With B3LYP-D4/C-PCM, we obtain for Hf–O bond cleavage in Hf(OH)$_{3}$-OHf(OH)$_{3}$ (a cluster model of HfO$_{2}$) by HF$_{2}$⁻ in aqueous solution (extra explicit waters: 2, etchant: 1 M, path: new group binds to the metal first) (remark: this method missed its lab check; the metal has fewer neighbors than in many solids, so may react far more easily than its film; the metal may hold too few waters; ωB97M-V's barriers on metals are below measured ones; forms with a further bridge, which can be much lower, were left out) a G(top) − G(bottom) at 25 °C for the two points that set the ωB97M-V barrier of 55.1 kJ/mol. Calculations on SiF$_{3}$–CH$_{3}$ + HF$_{2}$⁻(aq) (Si–C cleavage, low-k SiCOH cluster model) (4 additional explicit water molecules, 1 M etchant, associative mechanism) with B3LYP-D4/C-PCM (remark: this method missed its lab check) yield a G(top) − G(bottom) at 25 °C for the two points that set the ωB97M-V barrier of 133.5 kJ/mol. Calculations on the aqueous cleavage of the Si-O bond of Si(OH)3-OH by HF2⁻ with NH4⁺ (associative mechanism, 3 additional explicit waters, preformed etchant complex at 1 mol/L) with B3LYP-D4/C-PCM (remark: this method missed its lab check) yield a G(top) − G(bottom) at 25 °C for the two points that set the ωB97M-V barrier of 47.1 kJ/mol. Calculations on the aqueous-phase reaction of OH⁻ with the hydrogen-terminated Si10 cage that cleaves the SiHF-Si bond at an edge site representing the (100) surface (3 additional explicit water molecules, 1 M etchant, associative mechanism) with B3LYP-D4/C-PCM (remark: this method missed its lab check; rough, as its top isn't a saddle) yield a G(top) − G(bottom) at 25 °C for the two points that set the ωB97M-V barrier of 45.3 kJ/mol.